compound; space group; method; remark; highest-frequency Γ mode without LO–TO splitting [1/cm]
tetragonal Hf3ZrCN3; I4mm; PBEsol; without LO-TO splitting; 606
orthorhombic CdMg2STe2; C222; r2SCAN; without LO-TO splitting; 307